MgRh2 (Fd-3m), Ca substituting for Mg, 1 in 8 | r²SCAN | unit cell dimension a 7.273 Å | mean distance between the dopant and its 16 nearest neighbours 3.099 Å | relative change in mean atomic volume 1.486 %
Fe₂IrCo₂NiGa₂ (P4̄m2, #115), Cu on the Ni site (Cu_Ni), 1 in 4 | GGA-PBEsol (remark: doubtful) | net spin magnetization integrated over the cell 34.76 Bohr magnetons
LiMgSc8Ag2Zn4 (P2/m) | MACE-MPA-0 (machine-learned potential) | Voigt–Reuss–Hill shear modulus 32.52 GPa | Hill Young's modulus E_H 82.73 GPa | highest zone-center phonon frequency of the computed cell 314.6 cm⁻¹ | mixing enthalpy with respect to R3̄m MgSc₄AgZn₂ and R3̄m LiSc₄AgZn₂ -0.954 meV atom⁻¹ | Hill-averaged Poisson ratio 0.272 | v_L (polycrystal) 4.783 km/s
Sn2Ge6Se7Te (Cm), Al substituting for Ge (site 1 of 5), 1 in 12 | r2SCAN+rVV10 | unit cell dimension a 9.346 Å | unit cell dimension b 7.793 Å | length of lattice vector c 11.96 Å | mean distance between the dopant and its 3 nearest neighbours 2.477 Å | relative change in mean atomic volume -0.517 %